Simulation summary

K2Ge3O7 (Cmc21)
functional: r²SCAN+rVV10
E_form: -1.86 eV/atom

FeLaBaO4 (I4mm, No. 107)
functional: r2SCAN meta-GGA
E_form: -2.80 eV/atom

Na2CsHSe2 (I4mm, No. 107)
functional: r2SCAN meta-GGA
E_form: -1.03 eV/atom

Zn2Li4Rb2Te7 (C2/m, No. 12)
functional: r²SCAN+rVV10
E_form: -0.86 eV/atom

Ta2Sr3O8 (Pm, No. 6)
functional: r2SCAN meta-GGA
E_form: -3.21 eV/atom

La3NiN3 (P4/mmm)
functional: r2SCAN meta-GGA
E_form: -1.32 eV/atom

PtGe2 (Pnnm, No. 58)
functional: r2SCAN meta-GGA
E_form: -0.32 eV/atom

Ti2O4·3H2O (C2, No. 5)
functional: r²SCAN+rVV10
E_form: -1.96 eV/atom